DFT results

Within r²SCAN molecular dynamics, the recoil ejection of MoF from the surface of molybdenum (110) (clean starting surface, added fluorine coverage 7.2 nm⁻²) (whole MoF group kicked away from the surface along its normal, ligands shared with neighbours included, 10 Mo-Mo, 1 Mo-F and 2 F-Mo surface bonds, Mo 1.40 Å below the topmost atom, 0.84 nm² slab cell at 0 K, single trajectory, 9.206 eV recoil) is found to have a restoring force on the MoF group at t = 158.82 fs of 0.80 eV/Å, a restoring force on the MoF group at t = 211.13 fs of 0.52 eV/Å and a restoring force on the MoF group at t = 279.78 fs of 0.24 eV/Å.

Within RPBE//rev-vdW-DF2, CHOH on Ir(111) in the presence of preadsorbed EtCp (1.9 ligands/nm²) (slab cell with a surface area of 1.61 nm²) (remark: the same calculation in rev-vdW-DF2 missed its lab check on clean surfaces) is found to have a formation energy E_f with respect to gaseous CH4, H2O and H2 of 1.78 eV.